* β-sodium disulphide: DFT-r2SCAN static dielectric constant 7.0
* TeSO5 (P-1, no. 2): r²SCAN and r²SCAN+rVV10 static dielectric constant 21.1
* brannerite-type CdV2O6 (C2/m): DFT-r2SCAN static dielectric constant 19.2
* ZnNiSnF6 (P312, no. 149): r²SCAN+U and HSE06 static dielectric constant 17.7
* C8H8Cl2CoN4 (I4122): r²SCAN+rVV10 and HSE06 static dielectric constant 3.7
* Bi2TeS2 (R-3m): r²SCAN and r²SCAN+rVV10 static dielectric constant 79.2
* BiHfTaO6 (P-31c, no. 163): DFT-r2SCAN static dielectric constant 102.0
* RuAsO4 (I4_1md, no. 109): PBEsol+U static dielectric constant 21.4
* ZnBe2Se3 (Cc, no. 9): DFT-r2SCAN static dielectric constant 8.3
* CdC7H2O6·3H2O (P1): DFT-r2SCAN static dielectric constant 5.2
* ZnTeO4 (Pbcn): DFT-r2SCAN static dielectric constant 14.1
* beta-Li3TaO4 (C2/c): DFT-r2SCAN static dielectric constant 17.3
* Ca2MgMoN4 (Pmn21): DFT-r2SCAN static dielectric constant 10.6
* Ca3Cu3(AsO4)4 (P2_1/c, no. 14): r²SCAN and HSE06 static dielectric constant 14.1
* MoP2O8 (P2_12_12, no. 18): r²SCAN and r²SCAN+rVV10 static dielectric constant 6.4
* ScHfTaO6 (P4_2nm, no. 102): DFT-r2SCAN static dielectric constant 30.8